| Formula | Symmetry | System | Functional | Ionization potential (IP) [eV] |
|---|---|---|---|---|
| orthorhombic ordered Sn<sub>0.25</sub>Si<sub>0.75</sub> | Pmma | (100) surface, 8.0 Å thick hydrogen-passivated film | PBE | 4.54 |